ωB97M-V//r2SCAN+rVV10 predicts that the reaction N-H* + TaCl5 → N-TaCl4* + HCl (first ligand exchange) on β-phase Si₃N₄(0001) with surface group densities of 6.0 nm⁻² (NH₂) and 6.0 nm⁻² (NH) (1.50 nm² cell) (remark: not checked against measurements; other bonds change too) has a reaction energy from separated reactants to separated products of -1.13 eV.
r2SCAN ΔSCF on r2SCAN+rVV10 geometries gives a C atom (bonded to 2 C and F) of intact adsorbed hexafluorobutadiene on bare monoclinic ZrO2(-111) (coverage 0.75 per nm²) (remark: not checked against measurements; at best metastable, as a reacted form is lower) a C 1s XPS binding-energy shift vs. the C with 2 C and F neighbors in gas-phase C₄F₆ of -1.92 eV, an initial-state part of the C 1s shift (relative to C bonded to 2 C and F in gaseous C4F6) of -0.48 eV and a final-state (screening) part of the C 1s shift (relative to C bonded to 2 C and F in gaseous C4F6) of -1.44 eV.
PBEsol on HSE06 geometries predicts that a N_O-Zn_In pair in bixbyite In₂O₃ in Ia3̄ (charge +2, spin 1, on the In site with 6 O at a mean 2.19 Å, about C1 symmetry, nucleus: In with 5 O at 2.09 to 2.18 Å, 2.68 Å from the atom with the most spin) has a NQCC of ¹¹⁵In of 283 MHz and a Voronoi atomic spin population ρ of 0.020 electrons.
PBEsol on HSE06 geometries predicts that a Mg_Hf-V_O pair in ordered Hf₀.₅Zr₀.₅O₂ in Pc (polar orthorhombic phase, Hf and Zr in alternate (001) planes, charge -1, spin 1/2, on the O site with 2 Hf and 1 Zr at a mean 2.11 Å, about C1 symmetry, nucleus: Zr with 6 O at 2.02 to 2.23 Å, with the most spin) (remark: the isotropic part is numerically unsure by about 3 MHz; the isotropic part lacks core polarization) has a ⁹¹Zr isotropic hyperfine coupling constant of -90.1 MHz.
RPBE//rev-vdW-DF2 predicts that the cleavage of CH₃CH₂CH₂C* into CH₃CH₂CHC* and H* on the Al/Cu-terminated (101) surface of θ-phase CuAl₂ has an energy barrier for the surface reaction from the adsorbed initial state of 1.03 eV.
HSE06 on r2SCAN geometries gives a Zn atom (neighbours O at 2.00, 2.01 and 2.02 Å; H at 1.68 Å; nearest metal Zn at 3.05 Å; 1.68 Å from the defect) at two interstitial H from a split H2 (charge 0; as one H on metal and a hydroxyl; the metals nearest to either H are Zn at 1.7 Å, In at 2.1 Å, Zn at 2.5 Å, Zn at 2.5 Å and In at 2.7 Å) in amorphous InGaZnO4 (cooled at 270 K/ps) (remark: such values missed their lab check; a learned potential made the glass) a ⁶⁷Zn quadrupolar coupling constant C_Q of -7.0 MHz and a quadrupolar asymmetry of 0.13.
HSE06 predicts that Y on Al's site next to a vacancy of N in wurtzite AlN in P63mc (charge +2, spin 1/2, about Cs symmetry, nucleus: Al with 4 N at 1.86 to 1.91 Å, 2.92 Å from the atom with the most spin, mean of 2 alike) (remark: the isotropic part lacks core polarization) has a principal ²⁷Al hyperfine coupling of smallest magnitude of 7.82 MHz, an aluminum-27 A-tensor principal value ranked second by magnitude of 7.86 MHz and a ²⁷Al principal hyperfine constant A_ii (largest in magnitude) of 9.90 MHz.
rev-vdW-DF2 on r2SCAN+rVV10 geometries gives the reaction Si-O + HCl → Si-Cl + H-O of one molecule with one Si-O bond in amorphous SiO2 of low density (lowest found in a search over such bonds) (remark: the same calculation in r2SCAN+rVV10 missed its lab check on reaction energies; the glass is a bond-switching model) a reaction energy ΔE referenced to the isolated molecule and the bare glass, negative if favorable of -0.08 eV.